Simulation summary

1. intermetallic YHfNi₂Al₄ (space group #38), neutral Y vacancy, 32-atom cell, from the pure elements: DFT (r2SCAN) formation enthalpy 3.48 eV
2. YbAl₂Si₂ (ytterbium aluminum silicide) (space group #164), neutral Al vacancy, 30-atom cell, from the pure elements: PET-OMat-S (machine-learned potential) (remark: doubtful: it relaxed to a cell whose proportions differ from the given one's by over 8%) formation enthalpy 0.87 eV
3. ordered Hf₀.₇₅Zr₀.₂₅Ru (space group #47), neutral Hf vacancy (site 2 of 2), 32-atom cell, from the pure elements: DFT (r2SCAN) formation enthalpy 4.16 eV
4. intermetallic MgScPdNi (space group #216), neutral Mg vacancy, 32-atom cell, from the pure elements: OFR2 (remark: doubtful: it includes the strain energy of another functional's geometry) formation enthalpy 2.33 eV
5. In3GaAl3P7 (space group Imm2), neutral Li interstitial, 28-atom cell, from the pure elements: DFT (r2SCAN) (remark: doubtful) formation enthalpy 0.55 eV
6. intermetallic Hf₂Pd₉Sn (space group #123), neutral antisite Pd on the Hf sublattice, 24-atom cell, from the pure elements: DFT-PBEsol formation enthalpy 3.73 eV
7. La₂Ir₃CuP₄ (lanthanum iridium copper phosphide) (space group #115), neutral antisite Cu on the La sublattice, 30-atom cell, from the pure elements: DFT (r2SCAN) formation enthalpy 4.96 eV
8. intermetallic V₂Fe₃Pt₃ (space group #47), neutral Fe vacancy (site 3 of 3), 32-atom cell, from the pure elements: BEEF-vdW (remark: doubtful: it includes the strain energy of another functional's geometry) formation enthalpy 1.65 eV
9. TaNb₇N₅ (tantalum niobium nitride) (space group #38), neutral Nb vacancy (site 3 of 4), 26-atom cell, from the pure elements: DFT (r2SCAN) formation enthalpy 1.91 eV
10. As1 S1 Th1 (space group #129), neutral C interstitial, 24-atom cell, from the pure elements: SG4 (remark: doubtful) formation enthalpy 3.03 eV
11. intermetallic Ta₄W₃Ru (space group #47), neutral N interstitial, 32-atom cell, from the pure elements: DFT-PBEsol formation enthalpy -0.67 eV
12. Rb₂Na₂ThO₄ (rubidium sodium thorium oxide) (space group #12), neutral H interstitial, 27-atom cell, from the pure elements: AM05 (remark: doubtful: it includes the strain energy of another functional's geometry) formation enthalpy 0.78 eV
13. Rb₂MgFeH₆ (rubidium magnesium iron hydride) (space group #164), neutral H vacancy, 60-atom cell, from the pure elements: SCAN+rVV10 (remark: doubtful: it includes the strain energy of another functional's geometry) formation enthalpy 1.76 eV
14. intermetallic MgHfPt₂Bi₂ (space group #43), neutral antisite Mg on the Pt sublattice, 24-atom cell, from the pure elements: DFT (r2SCAN) formation enthalpy 3.78 eV
15. Ge1 Si5 (space group #187), neutral Si vacancy (site 5 of 5), 48-atom cell, Si-rich: DFT-PBEsol (remark: doubtful: the cell, or its vacuum, may be too small for this result) formation enthalpy 2.61 eV
16. Ge4S2SeTe (space group R3m), neutral S-on-Se antisite, 32-atom cell, from the pure elements: hybrid DFT (HSE06) (remark: doubtful: it includes the strain energy of another functional's geometry) formation enthalpy 0.08 eV
17. intermetallic ScZr₇ (space group #71), neutral Zr vacancy (next to 2 Sc and 9 Zr), 24-atom cell, Zr-rich: DFT (r2SCAN) formation enthalpy 1.85 eV
18. As1 Sb1 U1 (space group #129), neutral U vacancy, 24-atom cell, from the pure elements: DFT-PBEsol formation enthalpy 3.20 eV
19. intermetallic TiRh₂Pd (space group #123), neutral Ti vacancy, 32-atom cell, from the pure elements: hybrid DFT (HSE06) (remark: doubtful: it includes the strain energy of another functional's geometry) formation enthalpy 4.98 eV
20. Hf1 S7 Se1 Sn3 (space group #8), neutral Sn vacancy (next to 4 S and 2 Se), 24-atom cell, from the pure elements: r2SCAN+D3(BJ)-ATM formation enthalpy 3.69 eV
21. Fe₂AlGe (iron aluminum germanide) (space group #221), neutral He interstitial, 32-atom cell, from the pure elements: N12 (remark: doubtful: it includes the strain energy of another functional's geometry) formation enthalpy 4.70 eV
22. Sr₂Pt₃InGe₄ (strontium platinum indium germanide) (space group #115), neutral Pt vacancy (5-fold site), 30-atom cell, from the pure elements: SCAN+rVV10 (remark: doubtful: it includes the strain energy of another functional's geometry) formation enthalpy 2.96 eV
23. AgCu₄F₈ (silver copper fluoride) (space group #12), neutral F vacancy (site 2 of 3), 26-atom cell, from the pure elements: hybrid DFT (HSE06) (remark: doubtful: it includes the strain energy of another functional's geometry) formation enthalpy 3.31 eV
24. Bi2 S1 Te2 (space group #2), neutral S vacancy, 30-atom cell, from the pure elements: DFT (r2SCAN) (remark: doubtful: it includes the strain energy of another functional's geometry) formation enthalpy 1.13 eV
25. Mg2Sc3Hf (space group P4/mmm), neutral Hf vacancy, 24-atom cell, from the pure elements: hybrid DFT (HSE06) (remark: doubtful: it includes the strain energy of another functional's geometry) formation enthalpy 2.78 eV
26. intermetallic ScTi₂Ga₄ (space group #139), neutral antisite Ga on the Sc sublattice, 28-atom cell, from the pure elements: MACE-MPA-0 (machine-learned potential) formation enthalpy 2.04 eV
27. In8P6AsSb (space group Amm2), neutral Sb-on-In antisite (next to 1 As, 2 P and 1 Sb), 32-atom cell, from the pure elements: PBEsol+D3 (remark: doubtful: it includes the strain energy of another functional's geometry) formation enthalpy 1.76 eV
28. BaPdCu₅P₂ (barium palladium copper phosphide) (space group #123), neutral P vacancy, 36-atom cell, from the pure elements: r2SCAN+SOC (remark: doubtful: it includes the strain energy of another functional's geometry) formation enthalpy 2.18 eV
29. PtPdNi3 (space group C2/m), neutral Pt-on-Ni antisite (next to 5 Ni, 5 Pd and 1 Pt), 30-atom cell, from the pure elements: r2SCAN+rVV10 (remark: doubtful: it includes the strain energy of another functional's geometry) formation enthalpy -0.29 eV
30. As1 Ga2 In5 Sb6 (space group #1), neutral Sb vacancy (site 1 of 6), 28-atom cell, from the pure elements: hybrid DFT (HSE06) (remark: doubtful: it includes the strain energy of another functional's geometry) formation enthalpy 3.29 eV
31. MgCdSSe (space group Cm), neutral Se vacancy (next to 3 Cd and 1 Mg), 36-atom cell, from the pure elements: DFT-PBEsol formation enthalpy 2.72 eV
32. Zr₄AuSnC₂ (zirconium gold tin carbide) (space group #187), neutral Sn vacancy, 32-atom cell, from the pure elements: DFT (r2SCAN) formation enthalpy 2.64 eV